crystal & symmetry & functional & magnetization M [μB/atom] \\
\hline
Fe1 O4 Sb1 & Cmmm, #65 & HSE06 & 0.00 \\
Pt3 Th1 & P6_3/mmc, #194 & r2SCAN & 0.00 \\